Compound, System, Method, Remark, Equilibrium trap charge state with the Fermi level at Ev of GaN [e], "Favored charge state under n-type-limit conditions, EF = EC of GaN [e]"
N-Ga3 dangling bond near the polar GaN/SiO2 interfaces, "1.0 Å deep in GaN, interface 2, N-face (000-1) GaN/SiO2", r²SCAN, one site in one model; shallow levels aren't counted, 0.00, -1
oxygen vacancy (V_O) in the vicinity of the Al2O3/GaN(0001) interface, "amorphous Al2O3 on GaN(000-1) (N face), interface no. 2, 4.7 Å from the interface into the Al2O3, site with 3 Al nearest neighbours", r²SCAN, one site in one model; shallow levels aren't counted; includes a wider rearrangement of the stack; a lower structure may be missing, 2, 1
N vacancy near the heterointerface of Al0.25Ga0.75N grown pseudomorphically on GaN(0001), "4.1 Å into the Al0.25Ga0.75N from interface 2, the N face, (000-1), of GaN against Al0.25Ga0.75N, at a site bonded to 1 Al + 3 Ga", TASK, one site in one model; shallow levels aren't counted, 1, -1
N dangling bond (backed by three Ga) with O in place of the N near the interface of Al2SiO5 on GaN(0001), "1.2 Å deep in GaN, interface 2, N-face (000-1) GaN/Al2SiO5", TASK, one site in one model; shallow levels aren't counted, 1, 0.00